Simulation summary

| Crystal | Space group | Case | Functional | Result |
|---|---|---|---|---|
| K3ClI2 | P-3m1 | +1.2% biaxial strain in the (11-20) plane | MACE-MPA-0 (machine-learned potential) | volume 41.7 Å³/atom |
| ordered W0.25Mo0.75Te2 | Pm, no. 6 | +1.5% isotropic strain within the (001) plane | PBE+D3(BJ) | lattice constant a 6.404 Å; lattice constant b 3.520 Å; lattice constant c 13.09 Å; density 8.422 g/cm³; mean distance to the nearest neighbour 2.730 Å; shortest distance from Mo to its first shell of neighbours 2.694 Å |
| CaHF | F-43m | - | GGA-PBEsol | static permittivity 8.6 |
| InBNP | P3m1 | - | PBE+D3 | lowest optical phonon at the zone centre (negative if imaginary) 130.8 cm⁻¹ |